Relaxed structures from a DFT study of P on In's site near the interface of pseudomorphic In0.5Ga0.5As on InP(001)

They can include metastable forms and reference structures, such as a clean host or a free molecule. Learned potentials proposed many of the starting structures, and made any amorphous part.

A periodic cell (As56Ga24In71P41, charge -1, net moment 1 μB), relaxed in r2SCAN:
192
Lattice="11.8138 0 0 0 11.8138 0 0 0 35.5036" pbc="T T T"
As 4.376 1.569 0.764
As 10.284 1.567 0.766
As 1.535 4.335 0.764
As 7.441 4.335 0.764
As 4.377 7.476 0.764
As 10.283 7.476 0.764
As 1.535 10.242 0.764
As 7.444 10.242 0.764
Ga 2.954 2.952 2.238
Ga 8.861 2.951 2.237
In 0.001 5.904 2.202
In 5.908 5.905 2.203
Ga 2.955 8.859 2.237
Ga 8.862 8.858 2.239
In 0.002 11.811 2.204
In 5.909 11.812 2.201
As 1.601 1.459 3.686
As 7.508 1.459 3.685
As 4.304 4.447 3.686
As 10.21 4.447 3.685
As 1.601 7.366 3.685
As 7.508 7.365 3.686
As 4.304 10.354 3.685
As 10.211 10.353 3.687
In 5.905 2.952 5.139
In 11.811 2.952 5.139
In 5.905 8.86 5.139
In 11.812 8.858 5.14
Ga 2.952 0 5.165
Ga 8.858 0 5.166
Ga 2.951 5.907 5.165
Ga 8.859 5.906 5.165
As 4.315 1.477 6.618
As 10.221 1.477 6.618
As 1.584 4.431 6.617
As 7.491 4.431 6.617
As 4.315 7.385 6.617
As 10.222 7.383 6.617
As 1.585 10.338 6.617
As 7.491 10.338 6.617
In 5.902 0.001 8.098
In 11.809 0 8.098
Ga 2.948 2.954 8.078
Ga 8.855 2.954 8.079
In 5.902 5.907 8.098
In 11.809 5.907 8.098
Ga 2.949 8.861 8.079
Ga 8.855 8.86 8.078
As 1.589 1.488 9.55
As 4.303 4.423 9.549
As 1.59 7.395 9.55
As 7.497 7.395 9.55
As 10.21 10.329 9.549
As 7.496 1.488 9.551
As 10.21 4.423 9.55
As 4.304 10.33 9.551
Ga 2.946 0.003 11.012
Ga 8.853 0 11.01
In 5.897 2.955 11.034
In 11.804 2.954 11.034
Ga 2.946 5.909 11.011
Ga 8.852 5.908 11.012
In 5.9 8.863 11.034
In 11.805 8.861 11.033
As 4.307 1.462 12.485
As 10.215 1.458 12.482
As 1.578 4.452 12.482
As 7.484 4.452 12.483
As 4.309 7.368 12.482
As 10.215 7.368 12.483
As 1.578 10.358 12.482
As 7.486 10.359 12.484
Ga 2.939 2.957 13.926
Ga 8.846 2.951 13.922
Ga 2.944 8.864 13.922
Ga 8.851 8.864 13.925
In 5.897 0.006 13.994
In 11.805 0.003 13.993
In 5.898 5.913 13.993
In 11.802 5.908 13.992
As 1.587 1.516 15.42
As 7.495 1.517 15.42
As 4.293 4.4 15.412
As 10.198 4.392 15.408
As 1.591 7.423 15.412
As 7.499 7.426 15.417
As 4.29 10.307 15.413
As 10.204 10.303 15.416
Ga 2.941 5.911 16.848
Ga 8.849 5.903 16.844
Ga 2.941 0.005 16.857
Ga 8.851 0 16.855
In 11.787 2.949 16.934
In 5.888 2.961 16.935
In 5.899 8.878 16.928
In 11.806 8.862 16.932
As 4.356 1.371 18.343
As 10.226 1.399 18.346
As 1.523 4.536 18.329
As 7.441 4.535 18.335
As 4.35 7.295 18.328
As 10.26 7.277 18.329
As 1.521 10.45 18.347
As 7.412 10.474 18.339
In 2.934 2.954 19.89
In 5.892 5.912 19.937
In 2.951 8.875 19.902
In 8.848 8.887 19.865
In 11.75 11.812 19.95
In 5.972 0.12 20.011
In 8.735 2.894 19.959
In 11.8 5.905 19.954
P 1.45 1.482 21.387
P 4.432 4.4 21.383
P 10.309 4.39 21.367
P 1.481 7.396 21.393
P 7.388 7.41 21.376
P 4.454 10.349 21.364
P 10.305 10.303 21.41
P 7.524 1.361 21.546
In 5.968 2.895 22.776
In 2.965 5.899 22.844
In 5.965 8.931 22.849
In 11.739 2.901 22.865
In 8.864 5.901 22.85
In 11.803 8.863 22.874
In 2.957 11.807 22.85
P 9.505 11.182 23.533
P 4.433 1.499 24.308
P 1.455 4.401 24.32
P 7.355 4.436 24.312
P 4.465 7.412 24.317
P 10.336 7.367 24.345
P 1.481 10.342 24.341
P 7.506 10.418 24.345
P 10.247 1.387 24.37
In 5.923 0.053 25.779
In 2.954 2.949 25.798
In 8.815 2.971 25.797
In 0.004 5.891 25.804
In 5.91 5.914 25.8
In 2.971 8.868 25.797
In 8.877 8.853 25.834
In 0.001 11.806 25.831
P 1.501 1.47 27.303
P 7.386 1.482 27.31
P 4.432 4.433 27.281
P 10.342 4.409 27.284
P 1.488 7.38 27.277
P 7.39 7.361 27.306
P 4.472 10.343 27.265
P 10.354 10.325 27.322
In 0.012 2.943 28.759
In 5.903 2.96 28.767
In 2.958 5.906 28.76
In 8.872 5.888 28.769
In 0.019 8.847 28.773
In 5.919 8.854 28.757
In 2.986 11.806 28.757
In 8.871 11.807 28.772
P 1.487 4.42 30.245
P 4.43 7.391 30.243
P 1.505 10.325 30.244
P 7.393 10.324 30.25
P 4.435 1.482 30.254
P 10.341 1.483 30.25
P 7.395 4.415 30.255
P 10.342 7.38 30.25
In 8.866 2.946 31.746
In 2.956 2.951 31.739
In 0.007 5.899 31.705
In 5.912 5.907 31.698
In 2.963 8.855 31.744
In 8.869 8.855 31.738
In 0.013 11.807 31.694
In 5.916 11.81 31.705
P 1.475 1.45 33.204
P 7.384 1.448 33.211
P 10.348 4.449 33.208
P 4.441 4.452 33.202
P 1.477 7.356 33.206
P 7.383 7.358 33.204
P 4.443 10.358 33.208
P 10.352 10.356 33.2
In 0.004 2.948 34.657
In 5.91 2.951 34.655
In 2.959 5.903 34.709
In 8.864 5.904 34.709
In 0.005 8.856 34.655
In 5.913 8.857 34.657
In 2.957 11.811 34.709
In 8.869 11.808 34.708

A periodic cell (As56Ga24In71P41, charge -2), relaxed in r2SCAN:
192
Lattice="11.8138 0 0 0 11.8138 0 0 0 35.5036" pbc="T T T"
As 4.374 1.571 0.765
As 10.283 1.571 0.77
As 1.534 4.336 0.766
As 7.44 4.338 0.765
As 4.376 7.479 0.767
As 10.281 7.478 0.765
As 1.533 10.245 0.765
As 7.443 10.244 0.767
In 5.907 0 2.201
Ga 2.953 2.952 2.239
Ga 8.86 2.954 2.237
In -0.001 5.906 2.201
In 5.907 5.906 2.203
Ga 2.954 8.861 2.237
Ga 8.86 8.859 2.239
In 0 11.812 2.204
As 1.602 1.457 3.687
As 7.508 1.458 3.685
As 4.304 4.446 3.686
As 10.211 4.446 3.685
As 1.602 7.365 3.684
As 7.509 7.364 3.687
As 4.305 10.353 3.684
As 10.211 10.351 3.687
In 5.906 2.951 5.139
In 11.812 2.951 5.139
In 0 8.857 5.139
In 5.906 8.859 5.138
Ga 2.952 5.905 5.165
Ga 8.86 5.904 5.163
Ga 2.954 11.811 5.163
Ga 8.859 11.812 5.164
As 4.317 1.472 6.614
As 10.224 1.473 6.615
As 1.586 4.427 6.615
As 7.494 4.427 6.614
As 4.318 7.381 6.615
As 10.225 7.377 6.614
As 1.589 10.334 6.613
As 7.493 10.334 6.615
Ga 2.952 2.949 8.075
Ga 8.859 2.951 8.077
In 5.907 5.904 8.096
In 11.812 5.902 8.098
Ga 2.953 8.859 8.077
Ga 8.86 8.854 8.073
In 0.001 11.81 8.095
In 5.906 11.811 8.097
As 1.595 1.482 9.547
As 7.502 1.483 9.546
As 4.309 4.415 9.542
As 10.216 4.415 9.549
As 1.595 7.391 9.545
As 7.503 7.389 9.546
As 4.31 10.324 9.549
As 10.219 10.319 9.539
In 5.902 2.949 11.032
In 11.81 2.945 11.035
Ga 2.952 5.901 11.003
Ga 8.857 5.901 11.011
In 5.907 8.855 11.034
In 11.811 8.854 11.033
Ga 2.951 11.81 11.011
Ga 8.862 11.803 10.997
As 10.222 1.437 12.469
As 4.314 1.455 12.48
As 1.586 4.445 12.473
As 7.49 4.443 12.477
As 4.317 7.354 12.472
As 10.223 7.358 12.479
As 1.585 10.35 12.478
As 7.499 10.352 12.473
Ga 8.854 2.93 13.908
Ga 2.946 2.951 13.924
Ga 2.954 8.851 13.914
Ga 8.86 8.857 13.924
In 5.905 5.904 13.993
In 11.812 5.899 13.99
In 0 11.807 13.996
In 5.912 11.812 13.986
As 1.599 1.51 15.414
As 7.499 1.512 15.417
As 4.301 4.391 15.412
As 10.211 4.362 15.383
As 1.603 7.413 15.406
As 7.508 7.415 15.41
As 4.31 10.292 15.391
As 10.212 10.294 15.418
Ga 8.859 5.865 16.814
Ga 2.97 11.807 16.835
In 11.795 2.938 16.936
In 5.893 2.953 16.947
Ga 2.949 5.901 16.853
In 0.005 8.851 16.935
In 5.907 8.868 16.926
Ga 8.855 11.808 16.856
As 4.366 1.355 18.347
As 10.238 1.386 18.344
As 1.534 4.521 18.332
As 7.453 4.525 18.337
As 10.278 7.219 18.282
As 4.362 7.285 18.33
As 1.56 10.44 18.316
As 7.424 10.457 18.334
In 8.895 8.843 19.81
In 2.937 2.934 19.903
In 5.904 5.907 19.948
In 2.956 8.866 19.907
In 11.768 11.761 19.922
In 5.995 0.113 20.017
In 8.742 2.878 19.965
In 0 5.9 19.959
P 10.31 10.264 21.312
P 1.422 1.474 21.385
P 4.438 4.391 21.386
P 10.307 4.392 21.371
P 1.481 7.399 21.402
P 7.393 7.43 21.366
P 4.456 10.354 21.367
P 7.55 1.339 21.573
In 2.947 0.003 22.845
In 5.979 2.888 22.78
In 2.971 5.903 22.842
In 8.856 5.915 22.844
In 11.763 8.9 22.837
In 11.705 2.886 22.889
In 5.998 8.975 22.864
P 9.382 11.351 23.469
P 4.421 1.508 24.313
P 1.444 4.407 24.318
P 7.347 4.453 24.318
P 4.471 7.436 24.311
P 10.33 7.389 24.336
P 1.458 10.351 24.328
P 7.507 10.458 24.403
P 10.223 1.424 24.456
In 5.897 0.06 25.797
In 2.94 2.959 25.8
In 8.81 3.024 25.834
In 5.901 5.935 25.799
In 11.809 5.909 25.794
In 2.961 8.884 25.783
In 8.878 8.875 25.827
In 11.797 11.811 25.825
P 1.496 1.473 27.312
P 7.37 1.504 27.319
P 4.425 4.444 27.281
P 10.343 4.451 27.315
P 1.483 7.394 27.275
P 7.39 7.373 27.312
P 10.349 10.334 27.331
P 4.446 10.352 27.283
In 2.976 0.007 28.77
In 8.86 0.009 28.765
In 0.011 2.954 28.755
In 5.893 2.975 28.774
In 2.951 5.917 28.755
In 8.863 5.915 28.787
In 0.015 8.858 28.774
In 5.911 8.863 28.751
P 4.424 7.4 30.247
P 4.43 1.494 30.269
P 10.335 1.494 30.252
P 1.483 4.431 30.25
P 7.389 4.426 30.266
P 10.34 7.399 30.267
P 1.497 10.334 30.256
P 7.385 10.335 30.25
In 0.002 0.002 31.695
In 5.913 0.004 31.707
In 2.95 2.962 31.743
In 8.86 2.951 31.746
In 0.003 5.907 31.707
In 5.904 5.916 31.701
In 2.957 8.861 31.745
In 8.862 8.872 31.74
P 1.469 1.457 33.207
P 7.381 1.452 33.218
P 4.436 4.459 33.21
P 10.343 4.454 33.212
P 1.473 7.361 33.214
P 7.379 7.367 33.207
P 4.438 10.363 33.211
P 10.346 10.366 33.21
In 2.953 0.003 34.707
In 8.866 0.002 34.713
In -0.001 2.954 34.658
In 5.906 2.957 34.656
In 2.955 5.909 34.713
In 8.859 5.91 34.707
In 0 8.862 34.656
In 5.909 8.864 34.658

A periodic cell (As56Ga24In71P41, charge +2), relaxed in HSE06:
192
Lattice="11.8138 0 0 0 11.8138 0 0 0 35.5036" pbc="T T T"
As 4.373 1.563 0.738
As 10.275 1.557 0.733
As 1.527 4.34 0.734
As 7.431 4.338 0.738
As 4.37 7.466 0.734
As 10.281 7.469 0.738
As 1.524 10.244 0.738
As 7.436 10.249 0.733
Ga 8.855 2.948 2.217
Ga 2.949 2.951 2.217
In 5.901 5.904 2.187
In 11.811 5.903 2.187
Ga 2.949 8.855 2.217
Ga 8.857 8.859 2.216
In 5.904 11.81 2.186
In 11.808 11.81 2.186
As 1.593 1.458 3.667
As 7.5 1.457 3.669
As 4.305 4.442 3.669
As 10.212 4.441 3.668
As 1.593 7.364 3.669
As 7.5 7.365 3.667
As 4.306 10.349 3.668
As 10.212 10.349 3.67
In 5.902 2.95 5.126
In 11.809 2.95 5.126
In 5.902 8.857 5.125
In 11.809 8.857 5.126
Ga 2.949 5.903 5.151
Ga 8.856 5.903 5.15
Ga 2.949 11.81 5.151
Ga 8.856 11.81 5.151
As 4.319 1.474 6.612
As 10.225 1.474 6.611
As 1.58 4.426 6.611
As 7.487 4.425 6.612
As 4.318 7.381 6.611
As 10.225 7.382 6.612
As 1.579 10.332 6.612
As 7.487 10.332 6.61
Ga 8.857 2.949 8.071
Ga 2.95 2.951 8.07
In 5.901 5.902 8.085
In 11.811 5.904 8.085
Ga 2.949 8.856 8.07
Ga 8.855 8.858 8.071
In 5.904 11.81 8.086
In 11.808 11.81 8.086
As 1.587 1.48 9.552
As 7.497 1.476 9.558
As 4.31 4.421 9.557
As 10.219 4.42 9.552
As 1.588 7.385 9.557
As 7.492 7.386 9.552
As 4.311 10.326 9.552
As 10.215 10.33 9.558
In 5.904 2.948 11.023
In 11.812 2.952 11.023
Ga 2.949 5.903 11.015
Ga 8.856 5.903 11.003
In 5.9 8.854 11.023
In 11.808 8.858 11.023
Ga 2.949 11.81 11.004
Ga 8.856 11.81 11.021
As 4.316 1.458 12.493
As 10.232 1.467 12.505
As 1.58 4.437 12.504
As 7.489 4.442 12.492
As 4.318 7.369 12.504
As 10.223 7.364 12.492
As 1.582 10.348 12.493
As 7.48 10.339 12.505
Ga 2.955 2.946 13.932
Ga 8.86 2.962 13.929
Ga 8.852 8.845 13.929
Ga 2.943 8.861 13.932
In 0.01 0.002 13.986
In 5.906 5.9 13.983
In 11.806 5.906 13.983
In 5.888 11.804 13.986
As 7.496 1.504 15.419
As 4.309 4.395 15.439
As 1.589 7.411 15.439
As 10.215 10.302 15.419
As 1.613 1.497 15.457
As 10.208 4.416 15.454
As 7.504 7.391 15.454
As 4.285 10.309 15.457
Ga 8.856 11.81 16.82
In 5.91 2.944 16.918
In 0.012 2.967 16.912
Ga 2.949 5.903 16.854
Ga 8.856 5.903 16.912
In 5.886 8.839 16.911
In 11.802 8.863 16.918
Ga 2.949 11.81 16.916
As 10.271 1.375 18.324
As 7.44 10.431 18.323
As 4.412 1.381 18.41
As 1.541 4.529 18.367
As 7.444 4.471 18.409
As 4.357 7.277 18.367
As 10.268 7.335 18.41
As 1.487 10.425 18.41
In 8.921 2.911 19.927
In 2.965 2.963 19.905
In 2.933 8.843 19.905
In 8.789 8.894 19.927
In 11.771 0.057 19.976
In 0.006 5.92 19.951
In 5.892 5.885 19.951
In 5.94 11.748 19.976
P 1.479 1.495 21.404
P 4.468 4.369 21.427
P 10.339 4.417 21.405
P 1.43 7.436 21.427
P 7.372 7.388 21.405
P 4.418 10.31 21.405
P 7.552 1.31 21.585
P 10.158 10.494 21.585
In 11.785 2.924 22.84
In 5.926 8.88 22.84
In 2.949 5.903 22.855
In 8.856 5.902 22.855
In 2.949 11.81 22.855
P 8.855 11.809 22.879
In 5.93 2.919 22.956
In 11.781 8.886 22.956
P 10.155 1.293 24.183
P 7.555 10.512 24.183
P 4.406 1.462 24.346
P 1.446 4.402 24.327
P 7.386 4.447 24.344
P 4.451 7.403 24.327
P 10.325 7.359 24.344
P 1.492 10.343 24.345
In 5.931 0.059 25.805
In 8.791 2.921 25.805
In 2.935 2.959 25.825
In 0.005 5.889 25.825
In 5.892 5.916 25.825
In 2.963 8.847 25.825
In 8.92 8.885 25.805
In 11.78 11.746 25.805
P 1.423 1.469 27.232
P 10.329 4.379 27.232
P 7.382 7.426 27.232
P 4.474 10.337 27.232
P 7.38 1.47 27.315
P 4.421 4.432 27.276
P 1.476 7.374 27.276
P 10.33 10.336 27.315
In 8.856 5.903 28.717
In 2.949 11.81 28.717
In 11.801 2.942 28.768
In 5.886 2.965 28.782
In 2.949 5.903 28.777
In 0.011 8.841 28.782
In 5.91 8.864 28.767
In 8.855 11.81 28.81
P 4.402 1.474 30.207
P 10.331 1.484 30.241
P 1.471 4.414 30.219
P 7.389 4.438 30.207
P 4.426 7.393 30.219
P 10.321 7.369 30.207
P 1.495 10.332 30.207
P 7.379 10.322 30.241
In 5.888 0 31.696
In 2.943 2.946 31.731
In 8.852 2.964 31.733
In 5.906 5.909 31.694
In 11.805 5.898 31.694
In 8.859 8.843 31.733
In 2.955 8.861 31.731
In 0.009 11.806 31.696
P 1.468 1.451 33.182
P 7.367 1.458 33.168
P 4.431 4.447 33.167
P 10.337 4.45 33.182
P 1.466 7.36 33.167
P 7.375 7.357 33.182
P 10.344 10.348 33.168
P 4.429 10.356 33.182
In 11.808 2.949 34.644
In 5.899 2.953 34.641
In 5.903 8.858 34.644
In 11.812 8.854 34.641
In 2.949 5.903 34.683
In 8.856 5.903 34.697
In 2.949 11.81 34.697
In 8.856 11.81 34.677

A periodic cell (As56Ga24In71P41, charge +1, net moment 1 μB), relaxed in HSE06:
192
Lattice="11.8138 0 0 0 11.8138 0 0 0 35.5036" pbc="T T T"
As 4.369 1.575 0.743
As 10.271 1.571 0.739
As 1.523 4.352 0.74
As 7.427 4.35 0.743
As 4.367 7.479 0.739
As 10.277 7.481 0.743
As 1.521 10.256 0.743
As 7.431 10.262 0.739
In 5.901 0.009 2.19
In 11.804 0.008 2.189
Ga 2.946 2.962 2.221
Ga 8.852 2.959 2.221
In 5.898 5.916 2.19
In 11.807 5.914 2.191
Ga 2.946 8.866 2.221
Ga 8.854 8.87 2.22
As 1.592 1.465 3.672
As 7.5 1.465 3.674
As 10.212 4.449 3.672
As 4.305 4.451 3.673
As 1.594 7.372 3.674
As 7.5 7.373 3.672
As 4.306 10.357 3.672
As 10.212 10.357 3.674
In 5.903 2.957 5.131
In 11.81 2.957 5.13
In 5.904 8.864 5.13
In 11.811 8.864 5.13
Ga 2.95 0.003 5.155
Ga 8.857 0.003 5.156
Ga 2.95 5.91 5.156
Ga 8.857 5.91 5.155
As 4.323 1.477 6.614
As 10.229 1.477 6.614
As 1.584 4.429 6.614
As 7.492 4.428 6.615
As 4.323 7.384 6.614
As 10.23 7.384 6.613
As 1.585 10.336 6.614
As 7.491 10.336 6.615
In 5.909 0 8.093
Ga 2.955 2.952 8.075
Ga 8.862 2.951 8.077
In 0.001 5.906 8.092
In 5.907 5.906 8.091
Ga 2.955 8.858 8.076
Ga 8.862 8.858 8.075
In 0.001 11.812 8.091
As 1.596 1.479 9.554
As 7.505 1.476 9.56
As 4.319 4.419 9.556
As 10.227 4.419 9.556
As 1.597 7.385 9.558
As 7.503 7.386 9.554
As 4.32 10.326 9.556
As 10.227 10.325 9.556
In 0.006 2.948 11.03
In 5.911 2.949 11.03
Ga 2.959 5.9 11.018
Ga 8.865 5.901 11.013
In 0.005 8.855 11.033
In 5.912 8.854 11.03
Ga 2.958 11.808 11.013
Ga 8.869 11.804 11.02
As 4.329 1.454 12.496
As 10.244 1.452 12.501
As 1.593 4.433 12.501
As 7.5 4.437 12.496
As 4.333 7.361 12.499
As 10.236 7.359 12.497
As 1.594 10.344 12.498
As 7.501 10.336 12.502
Ga 2.964 2.941 13.939
Ga 8.87 2.943 13.93
Ga 8.869 8.841 13.941
Ga 2.964 8.853 13.934
In 0.006 5.895 13.991
In 5.919 5.898 13.994
In 0.02 11.807 13.999
In 5.915 11.803 13.987
As 7.51 1.499 15.431
As 4.324 4.387 15.439
As 10.226 4.383 15.438
As 1.609 7.401 15.43
As 4.325 10.297 15.44
As 10.225 10.299 15.434
As 1.626 1.49 15.457
As 7.521 7.386 15.455
In 0.011 2.939 16.933
In 5.92 2.941 16.937
Ga 2.965 5.895 16.86
Ga 8.873 5.867 16.891
In 0.012 8.849 16.921
In 5.921 8.848 16.932
Ga 2.991 11.8 16.893
Ga 8.866 11.808 16.855
As 4.424 1.368 18.413
As 10.286 1.356 18.364
As 1.556 4.508 18.358
As 7.463 4.467 18.413
As 4.384 7.271 18.357
As 10.292 7.276 18.358
As 1.55 10.415 18.361
As 7.47 10.421 18.363
In 2.964 2.943 19.916
In 0.02 5.898 19.947
In 2.963 8.84 19.9
In 8.892 8.856 19.909
In 8.906 2.895 19.966
In 5.916 5.895 19.962
In 0 11.78 19.961
In 5.967 11.77 20.011
P 1.457 1.487 21.401
P 4.457 4.386 21.416
P 10.334 4.427 21.414
P 1.486 7.39 21.403
P 7.388 7.416 21.399
P 4.419 10.326 21.412
P 10.329 10.322 21.446
P 7.474 1.399 21.633
In 2.935 0.009 22.865
P 8.797 0.068 22.916
In 11.759 2.916 22.858
In 2.965 5.897 22.859
In 8.851 5.925 22.866
In 0.012 8.848 22.878
In 5.946 8.916 22.855
In 5.892 2.966 22.966
P 10.104 1.368 24.243
P 7.495 10.573 24.239
P 1.429 4.418 24.329
P 4.445 7.431 24.329
P 10.329 7.394 24.337
P 1.464 10.347 24.337
P 4.38 1.491 24.363
P 7.367 4.482 24.362
In 5.893 0.081 25.831
In 2.908 2.98 25.833
In 8.779 2.971 25.833
In 11.798 5.916 25.819
In 5.88 5.953 25.833
In 2.945 8.877 25.818
In 8.899 8.93 25.777
In 11.744 11.777 25.777
P 1.397 1.482 27.238
P 7.378 7.463 27.237
P 7.357 1.502 27.33
P 10.316 4.426 27.263
P 4.406 4.457 27.283
P 1.464 7.396 27.278
P 4.438 10.36 27.261
P 10.316 10.36 27.314
In 2.918 0.02 28.726
In 8.841 5.944 28.727
In 8.839 0.021 28.801
In 5.869 2.992 28.789
In 11.785 2.964 28.767
In 2.934 5.927 28.775
In 5.897 8.89 28.766
In 11.81 8.865 28.773
P 4.384 1.496 30.218
P 10.317 1.504 30.247
P 1.46 4.434 30.227
P 7.377 4.465 30.218
P 4.415 7.413 30.226
P 10.313 7.4 30.222
P 7.368 10.346 30.247
P 1.474 10.35 30.221
In 5.876 0.022 31.694
In 11.805 0.013 31.699
In 2.93 2.967 31.735
In 8.839 2.985 31.731
In 5.893 5.931 31.698
In 11.795 5.918 31.694
In 2.943 8.88 31.73
In 8.848 8.87 31.736
P 1.458 1.467 33.189
P 7.358 1.477 33.174
P 4.422 4.465 33.177
P 10.328 4.467 33.187
P 1.458 7.376 33.175
P 7.366 7.376 33.189
P 4.42 10.373 33.187
P 10.333 10.368 33.181
In 5.892 2.969 34.643
In 11.799 2.966 34.646
In 5.895 8.876 34.646
In 11.804 8.87 34.643
In 2.94 0.012 34.698
In 8.845 0.015 34.681
In 2.94 5.92 34.686
In 8.848 5.92 34.698

A periodic cell (As56Ga24In71P41), relaxed in HSE06:
192
Lattice="11.8138 0 0 0 11.8138 0 0 0 35.5036" pbc="T T T"
As 4.363 1.58 0.744
As 10.266 1.578 0.742
As 1.518 4.357 0.742
As 7.423 4.356 0.744
As 4.362 7.485 0.741
As 10.272 7.486 0.744
As 1.517 10.261 0.745
As 7.426 10.268 0.742
In 5.896 0.014 2.19
In 11.8 0.012 2.188
Ga 2.942 2.965 2.221
Ga 8.848 2.964 2.221
In 5.894 5.92 2.189
In 11.803 5.919 2.19
Ga 2.943 8.87 2.221
Ga 8.85 8.874 2.22
As 1.592 1.466 3.672
As 7.499 1.466 3.675
As 10.212 4.45 3.672
As 4.304 4.451 3.673
As 1.593 7.372 3.674
As 7.5 7.374 3.672
As 4.306 10.357 3.672
As 10.212 10.358 3.674
In 5.903 2.957 5.131
In 11.81 2.956 5.131
In 5.904 8.864 5.131
In 11.811 8.863 5.131
Ga 2.951 0.002 5.154
Ga 8.857 0.002 5.157
Ga 2.951 5.909 5.157
Ga 8.857 5.908 5.154
As 4.327 1.472 6.612
As 10.233 1.472 6.614
As 1.588 4.425 6.613
As 7.496 4.424 6.613
As 4.327 7.38 6.612
As 10.234 7.377 6.611
As 1.59 10.331 6.612
As 7.495 10.332 6.614
Ga 2.959 2.945 8.075
Ga 8.866 2.945 8.079
In 0.005 5.9 8.094
In 5.913 5.901 8.092
Ga 2.96 8.853 8.078
Ga 8.868 8.85 8.074
In 0.007 11.807 8.091
In 5.913 11.808 8.095
As 4.327 4.409 9.55
As 10.24 10.31 9.549
As 1.604 1.47 9.552
As 7.513 1.467 9.558
As 10.235 4.408 9.555
As 1.604 7.377 9.555
As 7.512 7.376 9.552
As 4.328 10.316 9.554
In 0.014 2.936 11.034
In 5.919 2.939 11.032
Ga 2.968 5.888 11.015
Ga 8.874 5.89 11.017
In 0.015 8.843 11.039
In 5.924 8.845 11.033
Ga 2.967 11.798 11.017
Ga 8.882 11.788 11.013
As 4.341 1.441 12.493
As 10.257 1.426 12.491
As 1.606 4.42 12.494
As 7.51 4.423 12.494
As 4.346 7.343 12.49
As 10.249 7.344 12.498
As 1.606 10.33 12.498
As 7.522 10.322 12.493
Ga 2.973 2.928 13.942
Ga 8.88 2.914 13.921
Ga 2.983 8.835 13.932
Ga 8.885 8.828 13.95
In 0.02 5.876 13.996
In 5.93 5.886 13.999
In 0.03 11.788 14.01
In 5.94 11.793 13.981
As 7.522 1.486 15.434
As 10.246 4.336 15.415
As 4.338 4.37 15.436
As 1.627 7.384 15.421
As 4.365 10.274 15.417
As 10.235 10.285 15.444
As 1.641 1.474 15.453
As 7.536 7.369 15.451
In 0.014 2.903 16.95
Ga 8.89 5.816 16.861
Ga 2.979 5.878 16.863
In 0.033 8.828 16.927
In 5.952 8.843 16.946
Ga 3.036 11.781 16.867
Ga 8.874 11.797 16.879
In 5.93 2.927 16.951
As 1.569 4.481 18.349
As 10.313 7.205 18.3
As 4.407 7.257 18.347
As 1.608 10.401 18.312
As 4.439 1.345 18.414
As 10.299 1.328 18.392
As 7.48 4.452 18.413
As 7.497 10.401 18.389
In 2.962 2.915 19.925
In 0.033 5.876 19.941
In 2.984 8.83 19.893
In 8.982 8.805 19.879
In 0.032 11.685 19.944
In 8.896 2.87 19.997
In 5.937 5.893 19.97
In 5.996 11.778 20.041
P 10.428 10.201 21.346
P 1.432 1.47 21.392
P 4.45 4.389 21.404
P 10.33 4.429 21.418
P 1.538 7.341 21.384
P 7.4 7.433 21.387
P 4.418 10.331 21.415
P 7.418 1.458 21.676
In 0.043 8.812 22.802
In 2.921 0.014 22.868
In 11.735 2.902 22.872
In 2.983 5.882 22.863
In 8.845 5.94 22.869
In 5.966 8.943 22.864
P 8.758 0.124 22.951
In 5.861 2.998 22.977
P 10.057 1.437 24.303
P 1.413 4.428 24.33
P 10.33 7.421 24.326
P 4.439 7.452 24.327
P 1.433 10.347 24.322
P 7.44 10.623 24.287
P 4.353 1.509 24.376
P 7.348 4.509 24.376
In 8.878 8.969 25.747
In 11.709 11.803 25.749
In 2.883 2.994 25.838
In 11.778 5.936 25.809
In 5.868 5.983 25.837
In 2.926 8.901 25.804
In 5.854 0.094 25.854
In 8.768 3.02 25.865
P 1.371 1.492 27.242
P 7.371 7.493 27.24
P 7.333 1.529 27.343
P 4.39 4.475 27.287
P 10.304 4.472 27.294
P 1.452 7.412 27.276
P 4.398 10.376 27.285
P 10.301 10.378 27.311
In 2.886 0.038 28.733
In 8.824 5.982 28.736
In 8.823 0.04 28.789
In 5.85 3.013 28.793
In 11.769 2.983 28.764
In 2.919 5.945 28.769
In 5.88 8.909 28.761
In 11.794 8.884 28.76
P 4.365 1.512 30.225
P 1.448 4.449 30.232
P 7.363 4.486 30.225
P 4.403 7.428 30.231
P 10.304 7.428 30.236
P 1.451 10.362 30.233
P 7.355 10.364 30.25
P 10.301 1.519 30.25
In 5.862 0.038 31.689
In 11.786 0.028 31.7
In 2.916 2.983 31.735
In 8.825 3.001 31.726
In 5.879 5.947 31.698
In 11.783 5.934 31.691
In 2.929 8.893 31.727
In 8.834 8.892 31.737
P 1.446 1.479 33.193
P 7.347 1.489 33.177
P 4.412 4.477 33.183
P 10.319 4.479 33.189
P 1.45 7.387 33.18
P 7.357 7.39 33.193
P 4.411 10.385 33.189
P 10.321 10.383 33.192
In 5.883 2.98 34.642
In 11.789 2.977 34.645
In 5.885 8.887 34.645
In 11.795 8.881 34.642
In 2.931 0.022 34.694
In 8.833 0.029 34.682
In 2.931 5.93 34.687
In 8.839 5.931 34.695
